Ag3CuF8 (R-3m), neutral Cu-on-Ag antisite, 24-atom cell
functional: DFT-HSE06
remark: doubtful: the result may have an error that comes from the set-up or the analysis
theoretical widest DOS gap near the Fermi level EF: 2.286 eV